Simulation summary

At the PET-OMAD-S (machine-learned potential) level, monoclinic InB<sub>5</sub>N<sub>3</sub>As<sub>3</sub> (Cm) shows a bulk modulus of 135 GPa. According to PET-OMat-S (machine-learned potential), trigonal ordered Sn<sub>0.75</sub>Si<sub>1.25</sub>C (P3m1) has a volume of 16.5 Å³/atom. At the PBE0@PBE level, H3AlO3 (P212121) (-2% biaxial strain in the (001) plane) shows a computed band gap of 8.62 eV. According to GFN1-xTB (tight binding), orthorhombic SnSi<sub>2</sub>Ge<sub>3</sub> (Imm2) (-2% [010] uniaxial strain) has an energy relative to the unstrained cell of 3.026 meV/atom and a uniaxial stress, positive in tension of -2.004 GPa.